DFT results

outward diffusion of H at the Mo(100) surface (the most weakly bound atom of an adsorbed layer of 15.1 H atoms/nm² (12 per cell), with the others left on the surface, from its most stable site up to 2.15 Å deep to that on the surface, no tunneling) was studied in BEEF-vdW + harmonic transition-state theory on rescaled rev-vdW-DF2 geometries and vibrations (remark: not checked against measurements), where its log10 of the rate constant in s⁻¹ (200 °C) equals 11.6, its log10 of the rate constant in s⁻¹ (300 °C) equals 11.9 and its log10 of the rate constant in s⁻¹ (400 °C) equals 12.1.
outward diffusion of B at the Si/Ti-terminated Ti5Si3(0001) surface (2.1 B atoms/nm², from its most stable site up to 2.15 Å deep to that on the surface) was studied in BEEF-vdW + harmonic transition-state theory on rescaled rev-vdW-DF2 geometries and vibrations (remark: not checked against measurements), where its log10 of the rate constant in s⁻¹ (200 °C) equals -12.7, its log10 of the rate constant in s⁻¹ (300 °C) equals -8.2 and its log10 of the rate constant in s⁻¹ (400 °C) equals -5.0.
Within r2SCAN+rVV10 + harmonic transition-state theory on rescaled rev-vdW-DF2 geometries and vibrations, O out-diffusion at the Ir(100) surface (1.7 O atoms/nm², from its most stable site up to 2.15 Å deep to that on the surface) (remark: the same calculation in rev-vdW-DF2 missed its lab check; the real surface reconstructs, unlike this one) is found to have a log10 of the rate constant in s⁻¹ (200 °C) of 11.7, a log10 of the rate constant in s⁻¹ (300 °C) of 11.9 and a log10 of the rate constant in s⁻¹ (400 °C) of 12.1.
The reaction Si-O + H2 → Si-H + H-O of one molecule with one Si-O bond in compacted amorphous SiO2 (at one 1.65 Å bond picked for a low product, with the attacked Si bonded to 4 O, and the leaving O to 2 Si at an angle of 124° to the bond) was studied in transition-state theory on r2SCAN+rVV10 (remark: not checked against measurements; the glass is a bond-switching model; may be several orders of magnitude too high; no tunnelling or back reaction), where its log10 of the rate constant in s⁻¹ (once the molecule is beside the bond, 25 °C) equals -21.0 and its log10 of the rate per bond in s⁻¹ (in equilibrium with the gas at 1 bar, 25 °C) equals -30.9.
Within BEEF-vdW + harmonic transition-state theory on rescaled rev-vdW-DF2 geometries and vibrations, outward migration of sulfur at the Rh(211) stepped surface (1.4 S atoms/nm², from its most stable site up to 2.15 Å deep to that on the surface) (remark: not checked against measurements; a host atom moved far off its site; rough, as the saddle is mainly a motion of other atoms; the saddle leads to a state with a displaced host atom) is found to have a log10 of the rate constant in s⁻¹ (200 °C) of 10.3, a log10 of the rate constant in s⁻¹ (300 °C) of 10.8 and a log10 of the rate constant in s⁻¹ (400 °C) of 11.1.
Within r2SCAN+rVV10 + harmonic transition-state theory on rescaled rev-vdW-DF2 geometries and vibrations, outward N diffusion at the Si-terminated (112) surface of tetragonal WSi2 (the most weakly bound atom of an adsorbed layer of 9.7 N atoms/nm² (8 per cell), with the others left on the surface, from its most stable site 2.15 to 4.3 Å deep to that up to 2.15 Å deep) (remark: not checked against measurements; the layer reconstructs the surface, and other reconstructions may be lower) is found to have a log10 of the rate constant in s⁻¹ (200 °C) of 3.8, a log10 of the rate constant in s⁻¹ (300 °C) of 5.4 and a log10 of the rate constant in s⁻¹ (400 °C) of 6.6.
The reaction Ga-O + CH3OH → Ga-OCH3 + H-O of one molecule with one Ga-O bond in vitreous InGaZnO4 (at one 1.86 Å bond picked as typical, with the attacked Ga bonded to 5 O, and the leaving O to 2 Ga, 1 In and 1 Zn at angles of 91°, 100° and 158° to the bond) was studied in transition-state theory on r2SCAN+rVV10 (remark: not checked against measurements; a learned potential made the glass; other bonds change too; the search is unsure in glasses with a metal; the attacked bond doesn't fully break; no tunnelling or back reaction), where its log10 of the rate constant in s⁻¹ (once the molecule is beside the bond, 400 °C) equals 7.7 and its log10 of the rate constant in s⁻¹ (once the molecule is beside the bond, 900 °C) equals 10.0.
Within transition-state theory on r2SCAN+rVV10, the reaction S-S + CH3OH → S-OCH3 + H-S of one molecule with one S-S bond in amorphous GeS2 (at one 2.06 Å bond picked for a low transition state, with the attacked S bonded to 1 S and 1 Ge, and the leaving S to 1 S and 1 Ge at an angle of 100° to the bond) (remark: not checked against measurements; a learned potential made the glass; other bonds change too; may be several orders of magnitude too high; the highest of 2 saddles; a higher saddle may lie on the way; no tunnelling or back reaction) is found to have a log10 of the rate constant in s⁻¹ (once the molecule is beside the bond, 25 °C) of -36.4 and a log10 of the rate per bond in s⁻¹ (in equilibrium with the gas at 1 bar, 25 °C) of -36.4.
outward diffusion of F at the Sc-terminated ScSi(010) surface (axes c < a < b, the most weakly bound atom of an adsorbed layer of 10.3 F atoms/nm² (6 per cell), with the others left on the surface, from its most stable site 2.15 to 4.3 Å deep to that up to 2.15 Å deep) was studied in rev-vdW-DF2 + harmonic transition-state theory (remark: not checked against measurements; a whole plane shifted sideways, so it may depend on the slab's size; the saddle leads to a state with a displaced host atom; the saddle leads to a state with another adatom moved), where its log10 of the rate constant in s⁻¹ (200 °C) equals -0.5, its log10 of the rate constant in s⁻¹ (300 °C) equals 1.9 and its log10 of the rate constant in s⁻¹ (400 °C) equals 3.5.
Within RPBE + harmonic transition-state theory on rescaled rev-vdW-DF2 geometries and vibrations, N migration toward the Si-terminated (10-12) face of TaSi2 from below (the most weakly bound atom of an adsorbed layer of 4.9 N atoms/nm² (5 per cell), with the others left on the surface, from its most stable site up to 2.15 Å deep to that on the surface) (remark: not checked against measurements) is found to have a log10 of the rate constant in s⁻¹ (200 °C) of 8.9, a log10 of the rate constant in s⁻¹ (300 °C) of 9.7 and a log10 of the rate constant in s⁻¹ (400 °C) of 10.2.
Within r2SCAN+rVV10 + harmonic transition-state theory on rescaled rev-vdW-DF2 geometries and vibrations, outward diffusion of H at the W(100) surface (1.2 H atoms/nm², from its most stable site up to 2.15 Å deep to that on the surface, no tunneling) (remark: the same calculation in rev-vdW-DF2 missed its lab check; almost no barrier, so only a formal rate) is found to have a log10 of the rate constant in s⁻¹ (200 °C) of 13.0, a log10 of the rate constant in s⁻¹ (300 °C) of 13.1 and a log10 of the rate constant in s⁻¹ (400 °C) of 13.1.
Within RPBE + harmonic transition-state theory on rescaled rev-vdW-DF2 geometries and vibrations, C diffusion into the Ru(10-11) surface (1.5 C atoms/nm², from its most stable site on the surface to that up to 2.15 Å deep) (remark: the same calculation in rev-vdW-DF2 missed its lab check) is found to have a log10 of the rate constant in s⁻¹ (200 °C) of -4.2, a log10 of the rate constant in s⁻¹ (300 °C) of -1.2 and a log10 of the rate constant in s⁻¹ (400 °C) of 0.9.